## LaCo9Si4 (I4/mcm, #140)
DFT-PBEsol results
cell volume per atom: 11.9 Å³/atom

## KTlBiF6 (Pmmm, #47)
DFT-r2SCAN results
cell volume per atom: 16.4 Å³/atom

## PrH3 (C2/m, #12)
DFT-r2SCAN results
cell volume per atom: 10.5 Å³/atom

## Zr3Nb4N8 (P2/m)
DFT-r2SCAN results
cell volume per atom: 11.8 Å³/atom

## NbNiC (Pmma, #51)
DFT-r2SCAN results
cell volume per atom: 11.3 Å³/atom

## NbRuS4 (Imm2)
r2SCAN+rVV10 results
cell volume per atom: 18.4 Å³/atom

## In5SnBi3 (P-43m, #215)
r2SCAN+rVV10 results
cell volume per atom: 35.5 Å³/atom

## Ti2As2O7 (C2/c, #15), no spin
r2SCAN+U+rVV10 results
cell volume per atom: 12.2 Å³/atom